PET-OMat-S (machine-learned potential) gives the (001) face of perovskite LaLuO3 (8.7-Å-thick slab) a surface energy of 1.1 J/m2.

PET-OMat-S (machine-learned potential) gives the (100) face of CoNi2Si6 (space group I4/mmm) (3.8-Å-thick slab) a surface energy of 1.4 J/m2.

PBE gives the (11-20) surface of CoFe (space group R-3m) (8.9 Å film) a surface energy of 2.3 J/m2.

LDA gives the (010) surface of SnGeTe2 (space group Cm) (4.3 Å film) (remark: doubtful: it includes the strain energy of another functional's geometry) a surface energy of 0.4 J/m2.